| Formula | Space group | Method | Formation energy [eV/atom] |
|---|---|---|---|
| cubic Pd2Sc | Fd-3m | HSE | -0.80 |